A neutral Al vacancy in CaAlB3O7 (Cmme) (48-atom cell, from the pure elements) was studied in DFT (LDA) (remark: doubtful: it includes the strain energy of another functional's geometry), where its defect formation enthalpy ΔHf equals 12.6 eV. Zn_{Pd} (next to 7 Mg, 6 Pd and 1 Sn) in Mg₅Pd₆Sn (P2/m) (substituted fraction x = 1/12) was studied in DFT-PBEsol, where its near-Fermi-level density of states (DOS, window half-width ≈ 0.4 eV) equals 0.357 states/eV per atom.